Calculated properties

Within PBEsol (partly with r2SCAN force constants) + T-matrix and Boltzmann transport, molybdenum incorporated on the silicon sublattice in 4H-SiC (4H phase, silicon k position, q = +2, 1×10²⁶ defects/m³, orientation-averaged, no scattering by free electrons or holes) (remark: the same calculation in r2SCAN missed its lab check on dopants that give free carriers; the defect's scattering is probably a little low; from a small supercell, whose images affect the defect strongly) is found to have a kL (T = 300 K, boundary scattering length 20 nm) of 23.4 W/mK, a kL (T = 300 K, boundary scattering length 100 nm) of 46.2 W/mK and a kL (T = 300 K, boundary scattering length 1000 nm) of 75.7 W/mK.